{"formula": "a-SiO2 with an OH site density of 4.1 sites/nm²", "case": "(1,3-cyclohexadiene)(methylcyclopentadienyl)iridium adsorbed, in-plane cell area 1.45 nm²", "xc": "r²SCAN+rVV10", "remark": "one patch of a glass that a learned potential made; the slab has a lower form", "change in the cell's dipole moment on adsorption (positive if its positive end points outward) [e Å]": 0.24, "zero-point correction to the adsorption energy [eV]": 0.04, "harmonic entropy of adsorption (250 °C, 1 bar) [J/(mol K)]": -193}
{"formula": "W (110), bare", "case": "reaction C6H13F3NSi* → C3H4F3* + C3H9NSi* at a full inhibitor layer of (dimethylamino)dimethyl(3,3,3-trifluoropropyl)silane (bound by SiMe2(C2H4CF3)(NMe2) → SiC6H13NF3* + CH3*; 1.3 per nm²), in-plane cell area 1.48 nm²", "xc": "r²SCAN+rVV10", "Si-C distance at the transition state (a bond that the reaction breaks) [Å]": 2.47, "lower bound on the transition state's imaginary frequency [cm-1]": 263, "zero-point correction to the activation barrier [eV]": -0.04}
{"formula": "a-HfO2 with an OH site density of 6.7 sites/nm²", "case": "reaction [C4H9S]* + Hf(NO3)4 → NO3* + [C4H9S]Hf(NO3)3 at a full inhibitor layer of butanethiol (bound by BuSH + OH* → C4H9S* + H2O; 3.3 per nm²), 1.19 nm² supercell, gas pressure 10 Pa", "xc": "transition-state theory on r²SCAN+rVV10", "remark": "not checked against measurements; from a constrained structure, not a true saddle; one patch of a glass that a learned potential made; the products lie above the transition state; with estimated vibrations", "log10 of the prefactor of the reaction from the adsorbed state in s⁻¹ (250 °C)": 13.1}
{"formula": "bare TiN(100)", "case": "(1,3-cyclohexadiene)(p-cymene)ruthenium adsorbed on a full inhibitor layer of bis(dimethylamino)dimethylsilane (bound by SiMe2(NMe2)2 → SiC4H12N* + C2H6N*; 1.1 per nm²), 1.78 nm² cell", "xc": "transition-state theory on optB88-vdW//r²SCAN+rVV10", "remark": "not checked against measurements; with estimated vibrations", "Arrhenius activation energy of molecular desorption (250 °C) [eV]": 0.90, "log10 of the rate constant of molecular desorption in s⁻¹ (150 °C)": 8.1, "log10 of the rate constant of molecular desorption in s⁻¹ (250 °C)": 10.2, "log10 of the rate constant of molecular desorption in s⁻¹ (350 °C)": 11.6}
{"formula": "Cu (100), bare", "case": "reaction C4H9S* → C4H9* + S* at a full inhibitor layer of butanethiol (bound by BuSH → C4H9S* + ½ H2; 5.9 per nm²), in-plane cell area 1.01 nm²", "xc": "transition-state theory on r²SCAN+rVV10", "remark": "this method missed its lab check on layers' densities and losses; the products may lie far above their lowest places; with estimated vibrations", "log10 of the reverse rate constant in s⁻¹ (250 °C)": 8.3}
{"formula": "Ru (0001), bare", "case": "reaction Ru(tmm)(CO)3 → Ru(tmm)(CO)2* + CO* (Ru(tmm)(CO)3 = tricarbonyl(trimethylenemethane)ruthenium) at a full inhibitor layer of (3-aminopropyl)triethoxysilane (bound by APTES → SiC9H22NO3* + ½ H2; 1.3 per nm²), less one molecule per cell,, in-plane cell area 1.57 nm²", "xc": "rev-vdW-DF2//r²SCAN+rVV10", "remark": "not checked against measurements", "reaction energy (from the separated reactants to the adsorbed products) [eV]": -3.58}